Task: estimate the harmonic transition-state theory on rev-vdW-DF2 result for the step SiF* + H* → HF* + Si* on the (110) facet of W (remark: this method missed its lab check on barriers; a lower path, on which other bonds change too, may exist).
Answer: log10 k_fwd (s⁻¹ per site, unit coverages) at 200 °C -13.1, log10 k_fwd (s⁻¹ per site, unit coverages) at 300 °C -8.4, log10 k_fwd (s⁻¹ per site, unit coverages) at 400 °C -5.1 and log10 of the reverse rate coefficient in s⁻¹ per surface site at 300 °C, for unit coverages of the reacting species 7.5

Task: estimate the harmonic transition-state theory on rev-vdW-DF2 result for the transformation of surface-bound Cp into surface-bound CHCHCHCHCH on Mo(110) (remark: this method missed its lab check on barriers).
Answer: log₁₀ of the forward rate constant kf (s⁻¹) at 200 °C 6.7, log₁₀ of the forward rate constant kf (s⁻¹) at 300 °C 7.8, log₁₀ of the forward rate constant kf (s⁻¹) at 400 °C 8.6 and 300 °C reverse rate constant, log10(k/s⁻¹) 2.9